DFT results

Q: What does r²SCAN+SOC give for the (001) surface of HgSn3SbAs (P21/m) (8.9 Å film)?
A: The workfunction is 4.3 eV.

Q: What does DFT-r2SCAN give for an orthorhombic CaInMg(001) slab (No. 62) (17.5 Å thick layer)?
A: The workfunction is 3.1 eV.

Task: estimate the DFT-PBEsol result for a hexagonal CaPPt(11-20) slab (No. 187) (4.0 Å thick layer).
Answer: workfunction 4.0 eV

Q: What does r²SCAN+SOC give for the (010) surface of Ta4W3 (Cm) (8.0 Å film)?
A: The workfunction is 4.0 eV.

Q: What does DFT-PBEsol give for a rhombohedral CCr2N3Ti2(11-20) slab (No. 166) (4.4 Å thick layer)?
A: The workfunction is 4.1 eV.

Task: estimate the DFT-HSE06 result for a film with its surfaces parallel to the (010) planes of Al2Cu (parent-cubic {110} orientation, with a thickness of about 8 Å).
Answer: workfunction 4.3 eV

Task: estimate the DFT-PBEsol result for a tetragonal AgAl3Mn2(110) slab (No. 123) (7.8 Å thick layer).
Answer: workfunction 4.7 eV

Task: estimate the DFT-r2SCAN result for a monoclinic Ga2In2Mg7(100) slab (No. 12) (3.4 Å thick layer).
Answer: workfunction 3.5 eV

Task: estimate the DFT-r2SCAN result for a cubic CrMo(110) slab (No. 221) (6.3 Å thick layer).
Answer: workfunction 4.8 eV

Task: estimate the DFT-PBEsol result for a film with its surfaces parallel to the (100) planes of Ni2Sb2Y (thickness ≈ 9 Å, indices referred to the ordered cell, Pd substituted for the outermost Ni).
Answer: workfunction 4.4 eV

Task: estimate the DFT-r2SCAN result for a tetragonal CaIr2Sn2(110) slab (No. 129) (6.5 Å thick layer).
Answer: workfunction 3.8 eV

Q: What does DFT-PBEsol give for a rhombohedral Fe5Pt(11-20) slab (No. 166) (3.9 Å thick layer) (remark: not the ground state)?
A: The workfunction is 4.6 eV.

Task: estimate the rev-vdW-DF2 result for an orthorhombic Ba2LaO3(010) slab (No. 71) (10.6 Å thick layer).
Answer: workfunction 2.6 eV

Q: What does DFT-HSE06 give for a monoclinic MoN4Ta3(110) slab (No. 10) (12.5 Å thick layer)?
A: The workfunction is 4.4 eV.

Q: What does DFT-PBEsol give for a tetragonal Au3Mg2Ti(101) slab (No. 123) (12.1 Å thick layer)?
A: The workfunction is 4.0 eV.

Task: estimate the rev-vdW-DF2 result for a tetragonal LaPd4Sn2(001) slab (No. 136) (8.5 Å thick layer).
Answer: workfunction 4.3 eV

Task: estimate the DFT (LDA) result for the (10-10) surface of Y3PtIn5 (P-62m) (19.2 Å film).
Answer: workfunction 3.5 eV

Task: estimate the r²SCAN+D3(BJ) result for an ultrathin sheet of orthorhombic S4SnV (No. 31) (N = 2 layers) (remark: doubtful: the cells may differ in a second way, such as a distortion that only some of them made, so their differences needn't come from the stated change).
Answer: workfunction 6.4 eV

Task: estimate the r²SCAN+SOC result for the (110) surface of ScHf4Rh5 (P4/mmm) (9.2 Å film).
Answer: workfunction 4.1 eV

Q: What does DFT-PBEsol give for a cubic ordered Mg0.5Zn0.5Sc(110) slab (No. 225) (7.3 Å thick layer)?
A: The workfunction is 4.0 eV.

Q: What does vdW-DF3-opt2 give for a tetragonal BaCaZn(110) slab (No. 107) (13.6 Å thick layer)?
A: The workfunction is 2.9 eV.

Q: What does vdW-DF2 give for a monoclinic As2BaO8V(100) slab (No. 12) (4.1 Å thick layer) (remark: doubtful)?
A: The workfunction is 6.9 eV.

Q: What does HISS give for an orthorhombic CoV5(010) slab (No. 65) (6.1 Å thick layer)?
A: The workfunction is 5.0 eV.

Task: estimate the r²SCAN+rVV10 result for a tetragonal MoNb2(001) slab (No. 139) (19.4 Å thick layer).
Answer: workfunction 3.9 eV

Task: estimate the DFT-r2SCAN result for the (10-11) surface of Sc3Zr2N4 (R-3m) (11.0 Å film).
Answer: workfunction 3.7 eV

Task: estimate the DFT-HSE06 result for an orthorhombic GePtSc(001) slab (No. 62) (7.4 Å thick layer).
Answer: workfunction 3.5 eV

Q: What does DFT-r2SCAN give for a tetragonal Mg3Ni4Ti(110) slab (No. 123) (8.4 Å thick layer)?
A: The workfunction is 4.0 eV.

Q: What does BEEF-vdW give for a film with its surfaces parallel to the (010) planes of Rh3ScY2 (roughly 14 Å in thickness, a {110} face of the cubic parent, outermost rhodium substituted with iridium)?
A: The workfunction is 3.6 eV.

Q: What does DFT-HSE06 give for a tetragonal Ir4Pt5(110) slab (No. 139) (11.7 Å thick layer)?
A: The workfunction is 5.8 eV.

Task: estimate the MS1 result for the (001) surface of AgCu4 (C2/m) (12.4 Å film).
Answer: workfunction 4.2 eV

Q: What does HSE12s give for an orthorhombic AuCa2Pt(010) slab (No. 38) (7.8 Å thick layer)?
A: The workfunction is 3.0 eV.

Task: estimate the DFT-HSE06 result for a rhombohedral Mo2V3(11-20) slab (No. 166) (8.5 Å thick layer).
Answer: workfunction 4.7 eV